1. Ti3V2C5 (C2/m): r2SCAN meta-GGA average DOS within approximately ±0.4 eV of the Fermi level 0.332 states/eV per atom, Hill shear modulus 211.8 GPa, Young's modulus (Voigt–Reuss–Hill average) 509.5 GPa, Poisson's ratio (Hill) 0.203, longitudinal wave speed c_L in a polycrystal 10.37 km/s, shear sound speed (polycrystalline) 6.329 km/s
2. NbIrNi4 (F-43m), Ir(Nb)^0, 24-atom simulation cell: rVV10 average DOS within approximately ±0.4 eV of the Fermi level 1.187 states/eV per atom, spin polarisation of the electronic states near the Fermi level -13.15 %, total spin moment per cell 6.293 μB, maximum site-projected spin moment 0.412 μB
3. IrNiSi (P4/nmm), V(Ir)^0, 24-atom simulation cell: r2SCAN meta-GGA average DOS within approximately ±0.4 eV of the Fermi level 0.671 states/eV per atom
4. Ti2RhC (R-3m), V(Rh)^0, 28-atom simulation cell: r2SCAN meta-GGA average DOS within approximately ±0.4 eV of the Fermi level 0.625 states/eV per atom
5. Ca3Mg4Ge4 (C2/m), V(Ca)^0 (13-fold site), 33-atom simulation cell: MS0 average DOS within approximately ±0.4 eV of the Fermi level 0.183 states/eV per atom
6. Au2AgTe4 (C2/c): DFT (PBEsol) average DOS within approximately ±0.4 eV of the Fermi level 0.407 states/eV per atom
7. Mg7Pt2Au2 (Imm2), Li(Mg) (next to 1 Au, 8 Mg and 3 Pt), with 2.86% lithium: HSE06 hybrid DFT average DOS within approximately ±0.4 eV of the Fermi level 0.293 states/eV per atom
8. Mo2VO6 (P42/mnm), v(Mo)^0, 36-atom simulation cell: DFT-LDA average DOS within approximately ±0.4 eV of the Fermi level 0.418 states/eV per atom, spin polarisation of the electronic states near the Fermi level 21.05 %, total spin moment per cell 2.69 μB, maximum site-projected spin moment 1.006 μB
9. sudovikovite (platinum diselenide), Rh(Pt), site fraction 1/9: rev-vdW-DF2 average DOS within approximately ±0.4 eV of the Fermi level 0.253 states/eV per atom
10. Y3TaPt12 (P4/mmm), Pt(Y)^0 (site 2 of 2), 32-atom simulation cell: r²SCAN+SOC average DOS within approximately ±0.4 eV of the Fermi level 0.607 states/eV per atom
11. Sc2ZrPd (P4/mmm): DFT (PBEsol) average DOS within approximately ±0.4 eV of the Fermi level 1.061 states/eV per atom
12. La3Cu4P4 (Immm), C(i)^0, 33-atom simulation cell: DFT-LDA average DOS within approximately ±0.4 eV of the Fermi level 0.337 states/eV per atom
13. CoNiGe (Pmc21): DFT (PBEsol) average DOS within approximately ±0.4 eV of the Fermi level 0.836 states/eV per atom
14. MgRh4Al3 (P4/mmm): r²SCAN+SOC average DOS within approximately ±0.4 eV of the Fermi level 0.173 states/eV per atom
15. MnNi6Cd (P4/mmm): MGGAC average DOS within approximately ±0.4 eV of the Fermi level 0.690 states/eV per atom, spin polarisation of the electronic states near the Fermi level -49.06 %, maximum site-projected spin moment 3.696 μB
16. NbMo2CrN4 (P3m1): DFT-LDA average DOS within approximately ±0.4 eV of the Fermi level 0.522 states/eV per atom
17. Sc6PtSn2 (P31m), neutral Sc vacancy (14-fold site), 27-atom cell: HSE06 hybrid DFT average DOS within approximately ±0.4 eV of the Fermi level 0.785 states/eV per atom
18. TaMo3Se7Te (Cm), neutral Mo vacancy (next to 5 Se and 1 Te), 24-atom cell: rVV10 (remark: doubtful: it relaxed to a cell whose proportions differ from the given one's by over 8%) average DOS within approximately ±0.4 eV of the Fermi level 0.506 states/eV per atom
19. Zr6Al2P (P-62m), Zr(i)^0, 27-atom simulation cell: DFT (PBEsol) average DOS within approximately ±0.4 eV of the Fermi level 0.896 states/eV per atom
20. MgRh2In (P4/mmm), In(Mg)^0, 32-atom simulation cell: DFT (PBEsol) average DOS within approximately ±0.4 eV of the Fermi level 0.326 states/eV per atom
21. Ti4SiN2 (Cmcm): vdW-DF-cx average DOS within approximately ±0.4 eV of the Fermi level 0.515 states/eV per atom
22. Sr3Ga2As4 (C2/m), Cd(Ga), site fraction 1/6: SG4 average DOS within approximately ±0.4 eV of the Fermi level 0.200 states/eV per atom
23. CaCo3B2 (P6/mmm): r2SCAN meta-GGA average DOS within approximately ±0.4 eV of the Fermi level 0.373 states/eV per atom
24. ZrPd2Si2 (I4/mmm), N(i)^0, 25-atom simulation cell: r2SCAN meta-GGA average DOS within approximately ±0.4 eV of the Fermi level 0.414 states/eV per atom
25. InAl5P4Sb2 (P3m1): r²SCAN+SOC (remark: doubtful: the average over energy may be far from the value at the Fermi level itself, and can even change the other way) average DOS within approximately ±0.4 eV of the Fermi level 0.079 states/eV per atom
26. HfCo2Ga (Fm-3m), neutral Ga vacancy, 32-atom cell: r2SCAN meta-GGA average DOS within approximately ±0.4 eV of the Fermi level 0.542 states/eV per atom, spin polarisation of the electronic states near the Fermi level 28.64 %, total spin moment per cell 5.794 μB, maximum site-projected spin moment 0.644 μB
27. Ti2Al3 (Fmmm): r2SCAN meta-GGA average DOS within approximately ±0.4 eV of the Fermi level 0.646 states/eV per atom
28. IrCo6Ni5 (Cmmm), V(Ni)^0 (site 3 of 3), 36-atom simulation cell: HSE06 hybrid DFT (remark: doubtful: the cells may be in different spin or electronic states, so their differences needn't come from the stated change) average DOS within approximately ±0.4 eV of the Fermi level 0.323 states/eV per atom, spin polarisation of the electronic states near the Fermi level -31.10 %, total spin moment per cell 49.04 μB, maximum site-projected spin moment 2.250 μB
29. LaVNiP2 (I-4m2), v(P)^0, 25-atom simulation cell: DFT (PBEsol) average DOS within approximately ±0.4 eV of the Fermi level 0.840 states/eV per atom, spin polarisation of the electronic states near the Fermi level 9.21 %, total spin moment per cell 6.705 μB, maximum site-projected spin moment 1.365 μB
30. ZrSeTe (Cm): r²SCAN+D3(BJ)-ATM average DOS within approximately ±0.4 eV of the Fermi level 0.175 states/eV per atom
31. Y2Sc2CdIn11 (Cm), distant pair: DFT (PBEsol) average DOS within approximately ±0.4 eV of the Fermi level 0.420 states/eV per atom
32. Cu3AsS4 (P-43m): HSE06 hybrid DFT average DOS within approximately ±0.4 eV of the Fermi level 0.143 states/eV per atom